{"compound": "Ti3Al", "space_group": "I4/mmm", "method": "HISS", "density of states N(E) averaged over approximately EF ± 0.2 eV [states/eV per atom]": 0.570, "avg. Fermi velocity vF [10⁵ m/s]": 3.784}